crystal & symmetry & system & functional & remark & result \\
\hline
AlH$_{2}$ + CoCl$_{2}$ → AlH$_{2}$Cl + CoCl reaction with all species adsorbed on Al/Co-terminated CoAl(110) & - & - & optB88-vdW//rev-vdW-DF2 & the same calculation in rev-vdW-DF2 missed its lab check; the saddle is only one stage's, and another may be higher; DFT didn't follow the whole path; the top lies below the separated reactants or products & activation barrier with respect to the separately adsorbed reactants -0.07 eV \\
densified non-crystalline SiO$_{2}$ & - & reaction Si-O + HF → Si-F + H-O of one molecule with one Si-O bond, at a typical Si–O–Si linkage of 139°, breaking bond 1.62 Å, target Si bonded to 4 O, leaving O to 2 Si & r2SCAN+rVV10 & this method missed its lab check on reaction energies; the glass is a bond-switching model; the attacked bond doesn't fully break & energy of the product minus that of the free molecule plus the empty glass 0.56 eV \\
gas-phase dissociative ionization e⁻ + SiH2(OtBu) → SiH(OtBu) + H⁺ + 2 e⁻ & - & - & r2SCAN-D4//ωB97X-D3(BJ) & not checked against measurements & thermochemical threshold at 0 K 16.17 eV \\
amorphous InGaZnO4 of low density (5.24 g/cm³) & - & In atom (neighbours O at 2.10, 2.12, 2.20 and 2.33 Å; nearest metal Zn at 3.15 Å; 2.35 Å from the defect) with the most spin in its sphere at an O vacancy holding one H (charge 0; as H on metal; the missing O was bonded to 1 In, 1 Ga and 1 Zn; nearest metals Ga at 1.9 Å, Zn at 2.3 Å, In at 2.3 Å, Zn at 2.7 Å and In at 3.2 Å) & r²SCAN & a learned potential made the glass; it may ionize in a larger cell; this form is never the stable one in HSE06 & s-channel spin population in the atom's projector augmented-wave sphere 0.213 electrons; atomic p spin population (PAW sphere) 0.084 electrons; d component of the site-projected spin magnetisation (PAW sphere) -0.002 electrons \\
pseudomorphic Al0.25Ga0.75As on GaAs(001) & - & Ga atom (bonded to 4 As at 2.45 to 2.46 Å; 7.8 Å into the GaAs from the interface) in a stack & r2SCAN ΔSCF on HSE06 geometries & atoms' shifts narrowly missed their lab check; one small model of the interface; the alloy is an ordered stand-in & Ga 2p CLS vs. mean BE inside GaAs 0.00 eV \\
SiMe2Cl2 adsorbed on Si(100)-(2×1), with one OH and one H on each dimer, and every OH on the same side of the row & - & molecular adsorption, coverage 0.85 nm⁻² & r2SCAN+rVV10 & not checked against measurements & electronic adsorption energy ΔE$_{ads}$, exothermic negative -0.44 eV \\
NiAl & Pm$\bar{3}$m, cubic & H trapped at a vacancy of Al, H adjacent to 2 Ni and 2 Al, one Ni_Al antisite formed by Ni vacating its own site & RPBE on rescaled r2SCAN geometries & not checked against measurements; the lone vacancy reconstructs, with one Ni atom moved from its own site to a site of Al & binding energy of interstitial hydrogen to the vacancy excluding ZPE (positive for attraction) 0.62 eV; E$_{b}$(H–vacancy) for interstitial H (positive = bound, incl. r²SCAN ZPE) 0.61 eV \\
Br-transfer step from adsorbed CH$_{3}$Br to the Mo(321) surface, CH$_{3}$Br* → CH$_{3}$* + Br* & - & - & RPBE//rev-vdW-DF2 & not checked against measurements & Δ$_{r}$E for separately adsorbed species -2.60 eV \\
(0001) LaF$_{3}$ & - & reaction LaCl2* + F* + SiCl4(g) → LaCl3* + SiFCl3(g) at a top La atom (originally bonded to 9 F), A = 1.33 nm² per surface cell & RPBE//r2SCAN+rVV10 & not checked against measurements & ligand-uptake reaction energy -0.36 eV \\
reaction Ru(C6H6)(chd)* → Ru(chd)* + C6H6* on Ru(0001) precovered with 10.1 H per nm² & - & 1.59 nm² cell, chd: 1,3-cyclohexadiene & r2SCAN+rVV10//rev-vdW-DF2 & the same calculation in rev-vdW-DF2 missed its lab check on clean surfaces' barriers; the search may have missed a lower arrangement of the layer; the path may rise further; only an estimate, as no saddle converged & E$_{a}$ from the adsorbed reactant 0.82 eV \\
amorphous In-Ga-Zn-O (In:Ga:Zn = 1:1:4) & - & O atom (bonded to 1 Ga and 2 Zn; 3.11 Å from the defect) at interstitial H (charge -1; as a hydroxyl; nearest metals Zn at 2.2 Å, Zn at 2.4 Å, Zn at 2.4 Å, Ga at 2.6 Å and In at 2.9 Å) & LAK on r2SCAN geometries & such values missed their lab check; a learned potential made the glass; it may ionize in a larger cell; metals trap two of the electrons, and in HSE06 such forms are almost never as stable as charge +1 & ¹⁷O QCC (C_Q) 3.62 MHz \\
structurally amorphous Mo$_{80}$Al$_{20}$ & - & formed by rapid cooling of the melt & GGA-PBEsol & one sample is partly crystalline; not fully relaxed; a learned potential made the glass & volumetric mass density 8.81 g/cc \\
short-circuited SrVO$_{3}$(001)/ZrO$_{2}$(001)/SrVO$_{3}$(001) capacitor with a polar Pca2_1 film and VO$_{2}$-terminated electrodes & - & 8 cation planes thick, cubic perovskite SrVO3 strained to fit the film, abrupt single-domain model, polarization counted from cubic fluorite & r2SCAN+rVV10 & not checked against measurements; the electrode is strained by up to 6.3%; an electrode reconstructed; sensitive to spin & electric field across the film thickness (negative when opposing the polarisation) 6.1 MV/cm \\
SiO2 on Si0.75Ge0.25(001) strained to Si & - & O atom (bonded to 2 Si at 1.65 to 1.66 Å with an angle of 149°; 4.1 Å from the defect's centre; 0.2 Å into the Si0.75Ge0.25 from the interface) at interstitial H (charge -1; 0.5 Å into the Si0.75Ge0.25 from the interface) in a stack & HSE06 ΔSCF & atoms' shifts narrowly missed their lab check; one small model of the interface; the alloy is an ordered stand-in; includes this model's interface dipole & O 1s CLS vs. mean BE inside defect-free a-SiO$_{2}$ -1.58 eV \\
Rh & - & vacancy-mediated silver diffusion on the rhodium sublattice, path: the lowest for long-range travel & r²SCAN & the same calculation in PBEsol missed its lab check & migration volume (positive if pressure raises the barrier) 2.9 Å3; minimum ∂E$_{m}$/∂ε$_{biax}$ over orientations, (111) plane, tensile strain positive -95 meV/%; highest slope of migration energy vs. tensile biaxial strain in the (111) plane among hop orientations -54 meV/%; min. dE_m/dε over orientations (uniaxial stress ∥ [100], tensile ε > 0) -131 meV/%; max. dE_m/dε over orientations (uniaxial stress ∥ [100], tensile ε > 0) 48 meV/% \\
SiGe:Sb (F-43m, N_Sb = 7.3×10²⁰ cm⁻³, 3.12% of Ge sites) & - & ordered alloy phase, periodic dopants in the neutral charge state, undoped r2SCAN lattice vectors, spin-orbit effects omitted & HSE06 on r2SCAN geometries & this method missed its lab check & calculated band gap change of the undoped host at the same electron concentration in a jellium background -0.026 eV; optical effective mass m*$_{opt}$ of the dopant-free host with as many extra electrons and a uniform neutralizing background 0.358 m_0; unscreened plasma frequency of the undoped host with the same number of electrons in a jellium background 1.68 eV \\
near-interface oxygen vacancy in a-HfO$_{2}$/a-In$_{3}$GaZn$_{2}$O$_{8}$ & - & a-HfO$_{2}$ side, 3.4 Å from interface 1, site with 3 Hf nearest neighbors & TASK & one site in one model; one charge is only metastable; not converged with the cell's size; the same calculation in HSE06 missed its lab check & E(+1/0) − E$_{V}$, with E$_{V}$ of amorphous In$_{3}$GaZn$_{2}$O$_{8}$ 2.73 eV \\
ion-pair production in the gas phase (e + ZnCl$_{2}$(NH$_{3}$) → NH$_{3}$⁺ + ZnCl$_{2}$⁻ + e) & - & - & PBE0-D3(BJ)//ωB97X-D3(BJ) & not checked against measurements & thermochemical threshold at 0 K 9.74 eV \\
second transition state in the aqueous cleavage of the Si-Si bond of Si(SiH3)(CH3)(OH)-SiH3 (a cluster model of silicon with carbon) by HF2⁻ & - & 3 further explicit waters, etchant at 1 mol/L, associative path; at this point: Si-Si breaks & B3LYP-D4/C-PCM & - & Si(central)–Si(leaving) bond length 3.226 Å; magnitude of the imaginary vibrational frequency 77 1/cm \\
substitutional C on the S site in a freestanding puckered GeS monolayer & - & - & r2SCAN+rVV10+SOC & such values missed their lab check & ε(+1/0) − E$_{v}$ -0.32 eV; E$_{c}$ − ε(+1/0) 2.27 eV; position of the +1/0 defect transition level relative to E$_{vac}$ -5.65 eV; ε(0/-1) − E$_{v}$ 1.23 eV; E$_{c}$ − ε(0/-1) 0.72 eV; position of the 0/-1 defect transition level relative to E$_{vac}$ -4.10 eV \\
gas-phase dissociative ionization e⁻ + SiF3(NEtMe) → SiF2(NEtMe)⁺ + F + 2 e⁻ & - & - & r2SCAN-D4//ωB97X-D3(BJ) & not checked against measurements & thermochemical threshold at 0 K 13.93 eV \\
wurtzite GaN with 8.33% Zn and 8.33% Ge on the cation sublattice & - & fully relaxed, single Ga$_{40}$Zn$_{4}$Ge$_{4}$N$_{48}$ SQS & r2SCAN+rVV10 & - & average Born dynamical charge of N transverse to the c axis -2.63 e; mean Z*$_{∥}$(N), parallel to c -2.76 e \\
GaF$_{3}$⁺ + C$_{2}$H$_{4}$ + 2e⁻ channel in electron ionization of gas-phase GaF$_{3}$(C$_{2}$H$_{4}$) & - & - & r2SCAN-D4//ωB97X-D3(BJ) & not checked against measurements & thermochemical threshold at 0 K 14.24 eV \\
Ta(CH$_{3}$NCH$_{2}$)* → Ta* + CH$_{3}$NCH$_{2}$* step on silicon-terminated TaSi$_{2}$(10$\bar{1}$2) & - & - & harmonic transition-state theory on rev-vdW-DF2 & this method missed its lab check on barriers & 200 °C forward rate constant, log10(k/s⁻¹) -6.8; 300 °C forward rate constant, log10(k/s⁻¹) -3.5; 400 °C forward rate constant, log10(k/s⁻¹) -1.2; log₁₀(k_−1/s⁻¹), reverse step, per site with θ = 1 for each reacting adsorbate, T = 300 °C 4.0 \\